SrCaPb (Pnma), element: Sr by r2SCAN, harmonic → RMS displacement of Sr along one axis at 298 K (r2SCAN) 0.126 angstrom